Compound	Theory	Spacing [Å]
Ni(111) on SiO2(110) (rutile structure)	r²SCAN+rVV10	1.81
platinum (111)/titanium dioxide (101) (anatase type)	r²SCAN+rVV10	2.07